With r2SCAN, we obtain for the (11-20) surface of Mg8Cd2SeS9 (P3m1) a surface energy σ of 0.56 J/m².
Calculations on LiMg₃Pd₂AgSn₃ (P3m1) with r²SCAN+rVV10 yield a magnetization M of 0.00 Bohr magnetons per atom.
Calculations on CdGaSbS (Pmn2₁) with r²SCAN+rVV10 yield a ΔHf of -0.48 eV/atom.
Calculations on AgWO₃(310) (Pm3̄m) with r2SCAN yield a work function Φ of 4.29 eV.
With r2SCAN, we obtain for Al₂GeO₅ (C2/c) a magnetization M of 0.00 Bohr magnetons per atom.
Calculations on Ba₃SiO (P6₃/m) with r2SCAN yield an optical dielectric constant of 12.00, a lowest zone-centre optical mode frequency of 54 cm-1, a highest zone-centre phonon wavenumber with the longitudinal-optical (LO) correction of 368 cm-1 and a mean polar phonon frequency of 108 cm-1.
Calculations on LiAlSiTe₄(121) (I4̄) with r2SCAN yield a surface energy σ of 0.45 J/m².
Calculations on BaCu2O4 (Cmmm) (temperature: 300) with r²SCAN+U yield a r2SCAN+U Boltzmann-transport lattice thermal conductivity κl along the highest-κ direction at 300 K of 25.20 W/(m K), a directionally averaged isotopically pure lattice thermal conductivity κ_lat at 300 K from the Boltzmann transport equation with r²SCAN+U of 11.90 W/(m K), a 4-phonon to total scattering rate ratio τ_4ph⁻¹/τ_tot⁻¹ for heat-carrying modes (phonon BTE, r2SCAN+U, 300 K) of 9.9 %, a MFP above which phonons contribute half of κL at 300 K from the Boltzmann transport equation with r²SCAN+U of 13.4 nm, an a-axis lattice thermal conductivity κ_lat at 300 K (r2SCAN+U, phonon BTE) of 25.20 W/(m K) and a lattice thermal conductivity along the b axis at 300 K (BTE, r2SCAN+U) of 4.29 W/(m K).
Calculations on NaNO (P2₁/c) with r²SCAN+rVV10 yield a magnetization M of 0.00 Bohr magnetons per atom.
Calculations on BeIn₆As₄Se₄ (F4̄3m) (bands: hse06, direction: fastest, kelvin: 300, field: 100, length: 50) with ensemble Monte Carlo (on r²SCAN's valleys corrected by HSE06) yield a maximum electron drift velocity of 1.78 10⁷ cm/s, a field required for 90% of maximum electron velocity of 11 kV/cm, a field Ep at the maximum of the electron velocity-field characteristic of 15 kV/cm, an electron drift velocity reduction from E_peak to 2E_peak of 27 %, an electron drift velocity under an applied field of 100 kV/cm of 0.74 10⁷ cm/s and an average electron energy at 100 kV/cm of 0.979 eV.
Calculations on CaHg(O₂)₂ (P2₁/c) with r²SCAN with independent particles and G0W0's gap yield a spread of the absorption onset energy E_onset between polarisations of 0.65 eV, an ε∞ (IPA) of 4.00, a theoretical maximum solar cell efficiency for a film 500 nm thick of 8.3 % and an α at λ = 589 nm of 0.00 per μm.
With HSE06, we obtain for Ba₂InUS₆ (Pmn2₁) a calculated bandgap of 2.14 eV.
Calculations on MgNi₄H₄ (I4/m) (spin-orbit: if heavy) with linear response in r²SCAN yield an electron-phonon mass enhancement parameter λ at the r2SCAN level, after any spin-orbit coupling correction of 0.30.
With r2SCAN, we obtain for Ge31Si (R-3m) a ΔHf of 0.00 eV/atom.
With r²SCANh, we obtain for ZnBe₄(CN₂)₅ (P4₂/mmc) an atomic volume of 15.0 Å3/atom.
With r²SCAN0, we obtain for Rb₃Ba₂WReSiO₁₂ (P1̄) an optical dielectric constant of 2.46, a lowest zone-centre optical mode frequency of 28 cm-1 and a highest zone-centre phonon wavenumber with the longitudinal-optical (LO) correction of 1057 cm-1.
Calculations on La3B15H2 (I4/mmm) with r2SCAN yield a ΔHf of -0.60 eV/atom.
With r²SCAN+U, with Pr³⁺ and U = 5 eV, we obtain for ThCr2Si2-type PrIr₂Si₂ (U: 5, valence: 3) a r2SCAN+U energy of the highest occupied 4f state of -4.3 eV and a r2SCAN+U energy of the lowest unoccupied 4f state of 1.8 eV.
Calculations on wurtzite-derived Mg₂SbN₃ with r2SCAN yield a ΔHf of -0.53 eV/atom.
With r²SCAN+rVV10, we obtain for ordered GeSe₀.₈₇₅S₀.₁₂₅ (P1̄) a LTC in the direction of easiest heat flow at 300 K from the phonon Boltzmann equation at the r2SCAN level of 6.68 W/(m K).
With r²SCAN+U, we obtain for CsCuO₂ (Cmcm) (temperature: 300) a r2SCAN+U Boltzmann-transport lattice thermal conductivity κl along the highest-κ direction at 300 K of 12.03 W/(m K), a directionally averaged isotopically pure lattice thermal conductivity κ_lat at 300 K from the Boltzmann transport equation with r²SCAN+U of 4.88 W/(m K), a 4-phonon to total scattering rate ratio τ_4ph⁻¹/τ_tot⁻¹ for heat-carrying modes (phonon BTE, r2SCAN+U, 300 K) of 17.0 %, a MFP above which phonons contribute half of κL at 300 K from the Boltzmann transport equation with r²SCAN+U of 8.9 nm, an a-axis lattice thermal conductivity κ_lat at 300 K (r2SCAN+U, phonon BTE) of 1.06 W/(m K) and a lattice thermal conductivity along the b axis at 300 K (BTE, r2SCAN+U) of 1.27 W/(m K).
Calculations on AgAuInGaTe4 (I-4) with HSE06+D3 yield a magnetization M of 0.00 Bohr magnetons per atom.
Calculations on W6O15N (Cm) with r2SCAN yield a calculated bandgap of 0.00 eV.
With r2SCAN, we obtain for LiNi₇O₈ (P1̄) a crystal density of 6.41 g/cm3, a decomposition energy ΔEd (compound minus competing phases) of 14 meV per atom, a cohesion energy of 4.81 eV/atom and a DOS at EF of 0.38 per eV per atom.